We ran RPBE//rev-vdW-DF2 on AlF3* → AlF2* + F* on Pt(111) and found that its activation barrier from the adsorbed reactant is 1.20 eV and its energy of the transition state relative to the gas-phase reactant is 0.87 eV.

When a complex of substitutional calcium on the gallium site and substitutional zinc on the gallium site in GaN (Q = -1, S = 1/2, point group ~Cs) is calculated with PBEsol on HSE06 geometries, the net spin on all the Ca atoms is 0.04 electrons, the net spin on all the Ga atoms is 0.00 electrons, the net spin on all the N atoms is 0.93 electrons and the net spin on all the Zn atoms is 0.03 electrons.

When AlAs:Si (F-43m, [Si] = 1.4×10²¹ cm⁻³, 6.25% of the As sublattice) (periodic charge-neutral doping, pristine r2SCAN lattice constants, SOC not included) is calculated with DFT-r2SCAN (remark: the same calculation in HSE06 missed its lab check), the optical effective mass (undoped host with as many holes in rigid bands) is 0.578 m_e and the unscreened plasma energy (undoped host with as many holes in rigid bands) is 1.80 eV.

When gaseous SiMe3(vinyl) (name: vinyltrimethylsilane) is calculated with G0W0@ωB97X-D3(BJ)//ωB97X-D3(BJ) (remark: not checked against measurements), the binding energy of occupied level 11 (counted from the highest, with levels of like energy grouped) is 22.0 eV, the binding energy of occupied level 12 (counted from the highest, with levels of like energy grouped) is 22.8 eV and the binding energy of occupied level 13 (counted from the highest, with levels of like energy grouped) is 24.0 eV.

We ran ωB97M-V/SMD//B3LYP-D4 on the aqueous cleavage of the Si-O bond of SiF-O at a corner of the prism Si6O9, on the edge between its two triangles, whose other corners bear H (a cluster model of SiO2) by water (associative pathway in pure water, 3 extra explicit H2O) (remark: this method missed its lab check) and found that its Gibbs energy of the reactant complex relative to the separated reactants (25 °C) is 21.3 kJ/mol, its Gibbs energy of the first transition state relative to the separated reactants (Si-O forms, 25 °C) is 38.5 kJ/mol, its Gibbs energy of the first intermediate relative to the separated reactants (adduct, 25 °C) is 31.5 kJ/mol, its Gibbs energy of the second transition state relative to the separated reactants (H transfer, 25 °C) is 48.6 kJ/mol, its Gibbs energy of the second intermediate relative to the separated reactants (adduct, 25 °C) is 42.0 kJ/mol and its Gibbs energy of the third transition state relative to the separated reactants (2 H transfers, 25 °C) is 60.0 kJ/mol.

When SiH4(a) → SiH3(a) + H(a) on Si-terminated t-WSi2(112) predosed to a coverage of 18.5 W atoms/nm² (cell cross-section 1.24 nm^2) is calculated with r2SCAN+rVV10//rev-vdW-DF2 (remark: the same calculation in rev-vdW-DF2 missed its lab check on clean surfaces' barriers; an adsorbed state may be short-lived; it may split as it lands; the surface itself rearranges; the layer rearranges into a higher form than its reference, and a lower one may exist; the layer is metastable; only an estimate, as no saddle converged), the activation barrier from the adsorbed reactant is 0.38 eV.

When S_O near the amorphous Al2O3/MoS2 monolayer heterointerface (3.6 Å from interface 1 in a-Al2O3, coordinated by 3 Al) is calculated with HSE06+D3(BJ) (remark: one site in one model; this method missed its lab check), the isotropic S-33 hyperfine coupling of the atom with the most spin (charge state +1) is 29.4 MHz.

When the gas-phase protolysis MoH2(EtCp)2 + HCOOH → MoH(EtCp)2(HCOO) + H2 is calculated with ωB97M-V//ωB97X-D3(BJ) (remark: this method missed its lab check on activation energies), the activation enthalpy at 298 K (from separated reactants, singlet path) is 131.8 kJ/mol.

We ran LAK on r2SCAN geometries on cubic SrTiO3 (Pm-3m) with W at 6.25% of the Ti positions and a dopant density of 1.0 × 10²¹ /cm³ (periodic charge-neutral doping, pristine r2SCAN lattice constants, SOC not included) (remark: the same calculation in HSE06 missed its lab check) and found that its Fermi level above the valence band edge is 2.829 eV, its optical effective mass of the electrons is 0.801 m_e and its unscreened plasma energy is 1.90 eV.

When the aqueous cleavage of the Zr-O bond of Zr(OH)3-OZr(OH)3 (a cluster model of ZrO2) by acid hydrolysis with H3O⁺ (3 further explicit waters, etchant at 1 mol/L, hydrolysis) is calculated with r2SCAN-D4/SMD//B3LYP-D4 (remark: this method missed its lab check; includes the metal's uptake of water; the metal may hold too few waters; forms with a further bridge, which can be much lower, were left out), the Gibbs energy of the reactant complex relative to the separated reactants (25 °C) is -95.9 kJ/mol and the Gibbs energy of the transition state relative to the separated reactants (Zr-O breaks, 25 °C) is -50.3 kJ/mol.

When interstitial H near the interface of SiO2 on the polar faces of 4H-SiC (model 3) (1.7 Å into the 4H-SiC from interface 1, the Si face, (0001), of 4H-SiC against SiO2, bonded to 1 C at charge +1, bonded to 3 Si at charge -1) is calculated with DFT-HSE06 (remark: one site in one model), the net spin moment (charge state -1) is 0.00 μB, the length of the H atom's shortest bond, to Si (charge state -1) is 1.781 Å and the intrinsic atomic orbital (IAO) charge of the H atom (charge state -1) is -0.31 e.

When the reaction Hf(CH3)Cp2* → HfCp2* + CH3* on Si-terminated HfSi(210) (axes b < c < a) is calculated with rev-vdW-DF2 (remark: this method missed its lab check), the activation barrier from the adsorbed reactant is 1.03 eV.

When substitutional nickel on the hafnium site in zircon-type HfSiO4 (M_tot = 3 μ_B at q = -1, M_tot = 2 μ_B at q = -2) is calculated with DD-r2SCAN, the mass-weighted displacement ΔQ between the charge states (-1/-2) is 1.52 amu^½ Å and the largest displacement of an atom between the charge states (-1/-2) is 0.10 Å.

When the gas-phase reaction AlCl2(O2CH) → AlCl2 + O2CH is calculated with a collision-limit estimate on CCSD(T)//PBE0-D3(BJ) (remark: not checked against measurements; a large T1 diagnostic; the program warned about an electronic state), the log10 of an upper bound on the high-pressure rate constant in s⁻¹ (200 °C) is -44.1, the log10 of an upper bound on the high-pressure rate constant in s⁻¹ (300 °C) is -33.0 and the log10 of an upper bound on the high-pressure rate constant in s⁻¹ (400 °C) is -25.2.

When substitutional gold on the barium site in rhombohedral BaTiO3 is calculated with DFT-HSE06 (remark: a further charge may be stable), the lowest stable charge is -1 e.

When interstitial fluorine diffusion in Ta5N6 [P63/mcm, No. 193] (in the (001) plane, where transport is slowest) is calculated with PBEsol + harmonic transition-state theory on rescaled r2SCAN geometries and vibrations (remark: not checked against measurements; the real crystal is probably full of vacancies, unlike this ideal one; one saddle of the network is mostly a move of host atoms, with an assumed prefactor; most of the impurity would be trapped at vacancies, so a measured diffusivity would be lower), the log10 of the diffusivity in m²/s (100 °C) is -58.7, the log10 of the diffusivity in m²/s (400 °C) is -35.6, the log10 of the diffusivity in m²/s (800 °C) is -24.9, the activation energy of diffusion (Arrhenius slope at 400 °C) is 3.84 eV and the log10 of the diffusion prefactor D0 in m²/s (400 °C) is -6.8.

When a C atom (bonded to H and 2 C, and to Hf of the surface; one of 2 alike) of intact adsorbed Ru(EtCp)2 on clean m-HfO2(001) (adsorbate coverage of 0.95 per nm²) is calculated with HSE06 ΔSCF on r2SCAN+rVV10 geometries (remark: not checked against measurements; the surface is metastable, as it has a lower form; partly dissociated, with a bond stretched by over 18%; a bond of the surface opens), the core-level C 1s binding-energy shift (relative to C bonded to H, 2 C and Ru in gaseous Ru(EtCp)2, a mean over 2 such atoms) is -0.01 eV.

We ran rev-vdW-DF2 on SiH3 adsorbed on Si-terminated PtSi(011) (axes b < a < c) precovered with 3.8 CH3 per nm² (cell cross-section 1.58 nm^2) and found that its shortest bond from adsorbate Si to surface Si is 2.35 Å and its Si-H bond length within the adsorbate is 1.50 Å.

We ran DFT-HSE06 on a Si dangling bond (backed by two Si and one O) near the interface of HfSiO4 on Si(001) (0.6 Å into the Si from interface 2, the lower (001) face of Si against HfSiO4, total charge 0, reaction: Si-H → H in one of that atom's back bonds) (remark: one path at one site in one model; this method missed its lab check) and found that its forward barrier is 2.11 eV, its reverse barrier is 0.12 eV and its reaction energy (final less initial state) is 1.99 eV.

When a complex of substitutional vanadium on the silicon site and a silicon monovacancy in 4H-SiC [P63mc, No. 186] (on a hexagonal Si lattice site and a quasi-cubic Si lattice site, respectively, total spin moment 1 μB in the 0 charge state and 2 μB in the -1 charge state) is calculated with DD-r2SCAN (remark: the same atoms are lower as another defect; the spin is unsure; may be a broken-symmetry spin state), the transition level above valence band (0/-1) is 1.78 eV and the transition level below conduction band (0/-1) is 1.73 eV.

We ran DFT-HSE06 on interstitial O in amorphous In-Zn oxide (In:Zn = 5:1) (mean over 3 sites with 4 In around the defect's anion, Fermi level at the conduction band minimum, against ½O2) (remark: a learned potential made the glass; not checked against measurements, and a related check on crystals missed) and found that its formation energy (charge -2) is -0.11 eV.

We ran PBEsol on r2SCAN geometries on Ag on Ti's site in amorphous TiN (mean over sites) (remark: not checked against measurements; a learned potential made the glass; only 2 sites gave a value; sites were chosen for an easy hop of the host's atom) and found that its binding energy to a neighbouring Ti vacancy (positive if they attract) is -0.37 eV.

We ran DFT-r2SCAN on Y_Ta substitutional defect in amorphous Cu50Ta50 (site-averaged) (remark: a learned potential made the glass) and found that its Bader charge of Y is 1.36 e, its Bader volume of Y is 14.1 Å³, its magnetic moment of Y is 0 μB and its distance from Y to its nearest atom is 2.63 Å.

We ran rev-vdW-DF2 on solid Ti(iPr-amd)2Cl2 (molecular crystal, SG P21/c, 8 f.u./primitive cell, hypothetical packing modeled on the Zr analog) (remark: the crystal wasn't fully relaxed) and found that its density is 1.298 g/cm³ and its lattice constant along the unique axis is 30.318 Å.

We ran PBEsol on r2SCAN geometries on substitutional germanium on the iridium site in IrAl [Pm-3m, No. 221] (remark: not checked against measurements) and found that its solution energy (against bulk Ge and bulk Ir) is 3.07 eV.

When substitutional lead on the aluminum site in ordered In0.25Al0.75As [P-43m, No. 215] (atomically ordered alloy, growth limit most favourable to defect formation, lead and aluminum chemical potentials of -0.18 and -1.24 eV, respectively, measured from the elements) is calculated with r2SCAN with HSE06 band edges (remark: not checked against measurements), the formation energy with Fermi level at valence band top (charge +1) is -0.19 eV, the formation energy with Fermi level at valence band top (charge 0) is 1.15 eV, the formation energy with Fermi level at valence band top (charge -1) is 2.93 eV and the formation energy with Fermi level in mid gap is 0.89 eV.

We ran r2SCAN ΔSCF on HSE06 geometries on a Ga atom (bonded to 3 N at 1.87 to 2.10 Å and 1 Si at 2.47 Å; 1.8 Å from the defect's centre; 1.1 Å into the Al0.25Ga0.75N from the interface at the N face (000-1) of Al0.25Ga0.75N) at an N vacancy (charge -1; 0.8 Å into the Al0.25Ga0.75N from the interface at the N face (000-1) of Al0.25Ga0.75N) in a stack of Si3N4/Al0.25Ga0.75N (polar faces) (remark: atoms' shifts narrowly missed their lab check; one small model of the interface) and found that its core-level Ga 2p binding-energy shift (relative to the mean line inside the Al0.25Ga0.75N without the defect) is -0.86 eV.

We ran r2SCAN on HSE06 geometries on titanium at an interstitial site in Ge (at the measured lattice, charge +2, spin 1, about C3v symmetry, nucleus: Ge with 4 Ge at 2.44 to 2.52 Å and 1 Ti at 2.92 Å, 2.92 Å from the atom with the most spin, mean of 3 alike) (remark: a mean over unlike nuclei or directions) and found that its net spin on the atom (in its Voronoi cell) is 0.080 electrons.

We ran DFT-r2SCAN on interstitial Cl in a stack of monoclinic HfO2(001) between Ti3AlC(001) electrodes (1.9 Å from the electrode's outer plane at interface 1, 7.5×10¹³ per cm²) (remark: one site in one model; another form of the defect shifts it differently; only its sign was checked against measurements) and found that its shift of the electron barrier (positive if the effective work function rises) is -0.04 eV.

When a Ge vacancy near the interface of GeO2 on Ge(001) (8.4 Å into the Ge from interface 2, at a site bonded to 4 Ge) is calculated with DFT-r2SCAN (remark: one site in one model; not converged with the cell's size; the same calculation in HSE06 missed its lab check), the transition level above valence band of Ge (-1/-2) is 0.00 eV.

When an ordered substitutional alloy with P occupying 1/8 of the N sites in TiN [Fm-3m, No. 225] (neutral Ti8N7P cell of symmetry Fm-3m) is calculated with RPBE, the mean lattice constant a (of the host's cell) is 4.383 Å.

We ran harmonic transition-state theory on rev-vdW-DF2 on the formation of N2* and O* from N2O* on the Ir(111) slab with Cp preadsorbed at a surface density of 1.9 nm⁻² (cell cross-section 1.61 nm^2) (remark: this method missed its lab check on clean surfaces' barriers; the layer has a lower arrangement that the search missed; counts from the reactant's rearranged layer; the top may be too high, as its layer is in a higher form than the reactant's) and found that its log10 of the backward rate constant in s⁻¹ (300 °C, per site at unit coverages) is -5.6 and its log10 of the reaction probability per collision from the gas (300 °C, if the layer doesn't block it) is 0.0.